Simulation summary

HISS run on Al_Si near the SiO2/Al0.25Ga0.75N polar-face interfaces, 3.7 Å into the amorphous SiO2 from interface 1, the metal face, (0001), of Al0.25Ga0.75N against SiO2, at a site bonded to 4 O, Fermi level at the VBM of Al0.25Ga0.75N, against fcc Al and Si (remark: one site in one model; a hybrid's energy for a metal is a doubtful reference; not checked against measurements) finished: E^f (q = -1) = 3.61 eV
r2SCAN with a full core hole run on non-crystalline Ga-Zn oxide of metal composition Ga:Zn = 2:1, O atom (neighbours Ga at 1.88 Å (which has 4 O), Ga at 1.90 Å (4 O), Ga at 1.94 Å (4 O)), defect-free, quenched sample 6, 1 eV broadening, energy scale calibrated to ZnO's measured peak (remark: not checked against measurements; a learned potential made the glass) finished: O K-edge σ_abs at peak 1 of 2 = 1.46 Mb, peak absorption cross section at the oxygen K edge (2nd peak out of 2) = 1.09 Mb
r2SCAN meta-GGA run on amorphous mixed oxide of indium, gallium and zinc in the atomic proportions 2:1:2, Zn atom (bonded to 4 O; to 5 O without the defect; 3.99 Å from the defect) at an O vacancy holding two H (charge 0; as two H on metals; the missing O was bonded to 2 In and 1 Zn; nearest metals Zn at 2.0 Å, In at 2.1 Å, Zn at 2.9 Å, In at 3.1 Å and Zn at 3.4 Å) (remark: not checked against measurements; a learned potential made the glass; includes a lasting rearrangement of the glass; with the core hole its sign may differ) finished: initial-state ΔBE(Zn 1s) vs. the Zn mean in the defect-free film = -0.09 eV, initial-state chemical shift of the Zn 1s XPS binding energy from the same atom's defect-free value = 0.08 eV
optB88-vdW//rev-vdW-DF2 run on reaction Rh(acac)3* → Rh(acac)2* + acac* on Rh(111) predosed with 5.7 CO per nm², 1.57 nm² cell, acac: acetylacetonate (remark: the same calculation in rev-vdW-DF2 missed its lab check on clean surfaces' barriers; the saddle has no imaginary mode on a rigid slab; DFT didn't follow the whole path) finished: intrinsic activation energy of the surface step, from the adsorbed reactant = 1.37 eV
PBE0-D3(BJ) on r2SCAN+rVV10 geometries run on vitreous La2O3, reaction La-O + H2O → La-OH + H-O of one molecule with one La-O bond, lowest found in a search over such bonds (remark: the same calculation in r2SCAN+rVV10 missed its lab check on reaction energies; a learned potential made the glass; the search is unsure in glasses with a metal; the attacked bond doesn't fully break) finished: net reaction energy E_rxn (reference: molecule in vacuum and empty glass matrix, negative values favorable) = -2.18 eV
rev-vdW-DF2 run on SiHCl2 adsorbed on Ni/Si-terminated NiSi(111) precovered with 0.6 iPr-dad per nm², 1.54 nm² cell, iPr-dad: 1,4-diisopropyl-1,4-diazabutadiene (remark: this method missed its lab check on clean surfaces; the clean surface's cell may differ in width) finished: coverage-induced change in adsorption energy from the clean surface (positive if weaker) = -0.16 eV
HISS run on Si_3≡Si• plus SH near the Si(001) interface with Al2O3, 0.9 Å into the Si from interface 1, the upper (001) face of Si against Al2O3 (remark: one site in one model; the site was built around H, so may be tight; a lower structure may be missing; the passivant also bonds to other atoms; not checked against measurements) finished: passivation reaction energy (negative if exothermic) exchanging atoms with orthorhombic S8 and H2 molecules (Fermi level at mid-gap of Si) = -0.47 eV, passivation reaction energy ΔEr (products minus reactants, H2S source, 1/2 H2 by-product, EF at mid-gap of Si) = 0.03 eV
HSE06 hybrid DFT run on c-In2O3, F_i–V_In pair, on the In site with 6 O neighbours at a mean 2.19 Å, net spin 2 μB at charge 0 and 1 μB at charge -1 (remark: the same atoms are lower as another defect; one charge is never the lowest (negative U); from an extrapolated curve; such values missed their lab check) finished: Franck–Condon relaxation energy in charge state -1 after a vertical transition from charge state 0 = 1.63 eV, Huang–Rhys factor in charge state -1, starting from the geometry of charge state 0 = 45
r2SCAN molecular dynamics run on bare Mo(110), one impact of a neutral 75 eV Ar atom, incident along the normal, aimed at a point 0.1 Å from the highest Mo atom, on a line that passes 0.10 Å from Mo at the top and 1.47 Å from Mo 2.1 Å below the top, slab at 0 K, at the moment of the greatest force on the projectile (remark: one trajectory, not a mean) finished: projectile force F_proj = 204.2 eV/Å, projectile–nearest Mo distance = 1.23 Å, signed depth of the projectile from the uppermost host atom (positive downward) = -1.13 Å, kinetic energy of the projectile = 9.43 eV
HSE06-D3(BJ)//r2SCAN+rVV10 run on amorphous Si2N2O with surface concentrations [NH2] = 1.7 nm⁻², [OH] = 3.4 nm⁻² and [NH] = 3.4 nm⁻², etch step (*N)(*O)2Si(OH) + H2O(g) → (*O)2Si(OH)2 + *NH (H2O breaking the Si-N back bond, with a neighbouring group of the surface as the proton's relay), at the Si that starts bonded to O at 1.62, O at 1.63, O at 1.63 and N at 1.71 Å, whose 1.71 Å bond breaks, 1.18 nm² cell (remark: not checked against measurements; its edge-sharing tetrahedra may be unusually reactive; one patch of a glass that a learned potential made; one site of one small amorphous model; the surface is metastable, as it has a lower form) finished: energy change on forming the product from the separated reactants = -0.33 eV
HSE06 on r2SCAN geometries run on amorphous In-Ga-Zn oxide (In:Ga:Zn = 4:1:1), O atom (bonded to 1 In, 1 Ga and 1 Zn; to 2 In, 1 Ga and 1 Zn without the defect; 2.54 Å from the defect) at an O vacancy with one H 4.0 Å away (charge -1; as H on metal; the missing O was bonded to 4 In; the metals nearest to the vacant site are In at 1.7 Å, In at 1.9 Å, In at 2.0 Å, Zn at 3.7 Å and Ga at 3.8 Å) (remark: such values missed their lab check; a learned potential made the glass; metals trap two of the electrons, and in HSE06 such forms are almost never as stable as charge +1) finished: ¹⁷O quadrupole coupling constant (C_Q) = 4.89 MHz
HSE06-D3(BJ)//r2SCAN+rVV10 run on Si(100)-(2×1):Br with one Br on each dimer atom, etch step (*Si)2(*SiBr)SiBr + F(g) → (*Si)2SiBrF + *SiBr• (F• breaking the Si-Si dimer bond), 1.18 nm² cell (remark: this method missed its lab check on barriers; a barrierless path may exist; a lower path may exist; its electronic state is in doubt; other bonds change too; semilocal DFT tends to lower or remove radicals' barriers; the etchant has already bound at the start; the path was followed in a higher electronic state; the saddle covers only part of the step; the saddle may be that of another motion) finished: activation barrier in the reverse direction = 0.87 eV